Computed values

- thermal Rh ALD (CpRh(COD) + H₂O₂) on Rh(111), doses: 10 Pa for 2 s then 100 Pa for 10 s, with 5 s purges, cod: 1,5-cyclooctadiene: a mean-field microkinetic model on RPBE//rev-vdW-DF2 (worse than guessing on published processes) (remark: this model missed its lab check; the model has no sink for the precursor's carbon, so any that stays limits growth; no growth of Rh, with solid RhO2 favoured; that may be false, as this functional puts deposition too far uphill) net growth per cycle (GPC) of Rh at 200 °C 0.00 atoms/nm², net growth per cycle (GPC) of Rh at 300 °C 0.00 atoms/nm²